DFT results

ordered AlTe0.5Se0.5 (space group R3m, #160) / HSE06@PBE / calculated E_gap 1.42 eV
ytterbium(II) telluride (space group Fm-3m, #225), (001) surface plane, 15.6 Å thick / DFT-r2SCAN (remark: doubtful) / calculated E_gap 0.00 eV; vs lab value: bulk YbTe (Fm-3m): band gap = 2.0 eV
ordered Hf0.5Zr0.5O2 (space group P21, #4) / HSE06@PBE / calculated E_gap 6.06 eV
HfTa2C3 (space group P-3m1, #164) / revPBE / calculated E_gap 0.00 eV